DFT results

Pd3Te4 (R-3m) was studied in r²SCAN+rVV10, where its nearest-neighbour Pd–Te distance equals 2.62 Å.
cubic CaPd₄Si₁₂ (Im3̄) was studied in r2SCAN, where its Si–Si nearest-neighbor distance equals 2.37 Å, its nearest-neighbour Pd–Si distance equals 2.43 Å and its nearest-neighbour Ca–Si distance equals 3.24 Å.
Within r²SCAN+U, CuMgAs2O7 (P21/c) is found to have a nearest-neighbour As–O distance of 1.65 Å, a nearest-neighbour Cu–O distance of 1.93 Å and a nearest-neighbour Mg–O distance of 2.03 Å.
Within r²SCAN+rVV10, tetragonal FrCdP (P4/nmm) is found to have a nearest-neighbour Cd–P distance of 2.72 Å and a nearest-neighbour Fr–P distance of 3.58 Å.
Within r2SCAN, orthorhombic Fe₂Ni₃Al (Cmmm) is found to have a nearest-neighbour Fe–Ni distance of 2.47 Å and a nearest-neighbour Ni–Al distance of 2.47 Å.
Within r2SCAN, SrMg4In15 (P4/mmm) is found to have a nearest-neighbour Mg–In distance of 3.20 Å, an In–In nearest-neighbor distance of 3.23 Å and a nearest-neighbour Sr–In distance of 3.30 Å.
Within r2SCAN, orthorhombic Fe₅Pt (Cmmm) is found to have a Fe–Fe nearest-neighbor distance of 2.42 Å and a nearest-neighbour Fe–Pt distance of 2.55 Å.
tetragonal NiPdPt₂ (P4/mmm) was studied in r2SCAN, where its nearest-neighbour Ni–Pt distance equals 2.71 Å and its nearest-neighbour Pd–Pt distance equals 2.71 Å.
trigonal Rb₃BiNp₂O₉ (P3̄m1) was studied in r²SCAN+U, where its nearest-neighbour Np–O distance equals 2.02 Å, its nearest-neighbour Bi–O distance equals 2.34 Å and its nearest-neighbour Rb–O distance equals 3.04 Å.
Within r2SCAN, monoclinic CoSnS (P2₁/c) is found to have a nearest-neighbour Co–S distance of 2.19 Å and a nearest-neighbour Co–Sn distance of 2.57 Å.
Within r²SCAN+rVV10, monoclinic C₁₄H₉F₅N₂O₂ (P2₁) is found to have a nearest-neighbour H–N distance of 1.01 Å, a nearest-neighbour C–H distance of 1.08 Å, a nearest-neighbour C–O distance of 1.24 Å, a nearest-neighbour C–F distance of 1.33 Å and a C–C nearest-neighbor distance of 1.38 Å.
tetragonal Zn₂GaAl (P4/mmm) was studied in r2SCAN, where its nearest-neighbour Ga–Al distance equals 2.79 Å and its Zn–Zn nearest-neighbor distance equals 2.79 Å.
Within r²SCAN+rVV10, NH4Al(CO3)(OH)2 (Pnma) is found to have a nearest-neighbour H–O distance of 0.97 Å, a nearest-neighbour N–H distance of 1.03 Å, a nearest-neighbour C–O distance of 1.27 Å and a nearest-neighbour Al–O distance of 1.87 Å.
Fr3IO5 (Cmcm) was studied in r2SCAN, where its nearest-neighbour I–O distance equals 1.83 Å and its nearest-neighbour Fr–O distance equals 3.01 Å.
monoclinic SrAcTcN₄ (P2₁/m) was studied in r2SCAN, where its nearest-neighbour Tc–N distance equals 1.80 Å, its nearest-neighbour Ac–N distance equals 2.60 Å and its nearest-neighbour Sr–N distance equals 2.65 Å.
monoclinic Na₄LiCl₅ (C2/m) was studied in r2SCAN, where its nearest-neighbour Li–Cl distance equals 2.67 Å and its nearest-neighbour Na–Cl distance equals 2.76 Å.
YbNi4P2 (P42/mnm) was studied in r2SCAN, where its nearest-neighbour Ni–P distance equals 2.28 Å and its nearest-neighbour Yb–P distance equals 2.77 Å.
orthorhombic HfMn₆Co₆ (Immm) was studied in r2SCAN, where its Co–Co nearest-neighbor distance equals 2.40 Å, its nearest-neighbour Mn–Co distance equals 2.51 Å and its nearest-neighbour Hf–Mn distance equals 2.84 Å.
Within r2SCAN, tetragonal Sc₂Mg₂Ag (I4/mmm) is found to have a nearest-neighbour Sc–Ag distance of 2.94 Å and a Mg–Mg nearest-neighbor distance of 3.04 Å.
trigonal TlCrSnCl₆ (P312) was studied in r²SCAN+U+rVV10, where its nearest-neighbour Cr–Cl distance equals 2.37 Å, its nearest-neighbour Sn–Cl distance equals 2.83 Å and its nearest-neighbour Tl–Cl distance equals 3.13 Å.
tetragonal PdTiO₄ (I4₁md) was studied in r2SCAN, where its nearest-neighbour Ti–O distance equals 1.91 Å and its nearest-neighbour Pd–O distance equals 1.98 Å.
tetragonal Nb₃PdAg (I4mm) was studied in r2SCAN, where its nearest-neighbour Nb–Pd distance equals 2.77 Å, its Nb–Nb nearest-neighbor distance equals 2.80 Å and its nearest-neighbour Pd–Ag distance equals 2.81 Å.
C8H5CrNO3 (P21/c) was studied in r²SCAN+rVV10, where its nearest-neighbour H–C distance equals 1.08 Å, its nearest-neighbour C–O distance equals 1.16 Å, its nearest-neighbour N–C distance equals 1.36 Å and its nearest-neighbour Cr–C distance equals 1.82 Å.
Within r2SCAN, orthorhombic Mn₄GaC₂ (Cmcm) is found to have a nearest-neighbour Mn–C distance of 1.95 Å and a nearest-neighbour Mn–Ga distance of 2.51 Å.